Computed values

Calculations on ordered NaTa₀.₅Nb₀.₅O₃ in C2, monoclinic with DFT-LDA yield a hole mass (harmonic mean over directions) of 2.401 m_e.